DFT results

amorphous phase of InGaZnO₄ (270 K/ps quench), Zn atom (bonded to 4 O and 1 H; to 4 O without the defect; 1.97 Å from the defect) at interstitial H (charge -1; as H on metal; nearest metals Ga at 1.8 Å, Zn at 1.8 Å, Zn at 2.0 Å, Ga at 2.7 Å and In at 3.5 Å) by LAK on r2SCAN geometries (remark: such values missed their lab check; a learned potential made the glass; usually not the lowest form at this charge) -> ⁶⁷Zn quadrupole coupling constant (C_Q) 7.5 MHz